Formula, Space group, Theory, GH [GPa], E_VRH [GPa], Elastic stiffness constant C11 [GPa], Elastic stiffness constant C12 [GPa], Elastic stiffness constant C13 [GPa], Elastic stiffness constant C33 [GPa]
ZnCo3Mn5V3, "P3m1, trigonal", SevenNet-l3i5 (machine-learned potential), 69.68, 186.6, 298.4, 129.7, 144.9, 303.8